{"formula": "MgGaAlO4", "sg": "#160", "xc": "PBEsol on HSE06 bands+SOC", "electron mobility at 300 K (mean over directions) [cm²/(V s)]": 170.5, "electron mobility at 300 K (in the basal plane) [cm²/(V s)]": 181.8, "electron mobility at 300 K (along c) [cm²/(V s)]": 148.1}